DFT results

formula & symmetry & case & method & remark & result \\
\hline
Pt/Co3/Zn2 stack under −2.5% strain & - & - & Quantum ESPRESSO (ultrasoft) & - & φ 4.49 eV \\
Si: silicon with 1 N and 2 Si added, structure d5971b & - & - & our DFT code (PBEsol) & - & E − E_start -0.13 eV \\
Rh6B6H & P-62m & no spin & r2SCAN & - & ΔE_f -0.24 eV per atom \\
cubic Laves phase PuNi2 & - & - & r2SCAN & - & calculated energy gap 0.00 eV \\
RaNiSi & P4/nmm & - & r2SCAN & - & calculated density 6.04 g cm⁻³; formation energy with respect to competing phases 21 meV atom⁻¹; atomisation energy per atom 4.01 eV per atom; density of states at the Fermi level 0.52 per eV per atom \\
10 µm of 2H-C, doped to 5e15 cm⁻³ & - & - & VASP (PBE) & an upper limit & log₁₀ of the tunnelling current density J_t at the breakdown voltage -20 A/cm² \\
Mg MOF-74 with Mn on 2 of six sites and Cl on its rings & - & - & our DFT code (PBE-D4) & - & PH3 binding energy 74.6 kJ/mol; calculated density 1.22 g cm⁻³; diameter of the largest free sphere (D_f) 8.5 angstrom \\
InAs with 47% GaAs, doped with 10^20.11 cm⁻³ Zn, grown at 900 °C with anion share 0.65 and 10^−1 bar of hydrogen, annealed at 400 °C & - & - & VASP (PBEsol with hybrid band edges) & - & log10 of the hole concentration in cm⁻³ 19.89; acceptor ionization energy 0.0190 eV; dopant chemical potential relative to saturation -0.103 eV \\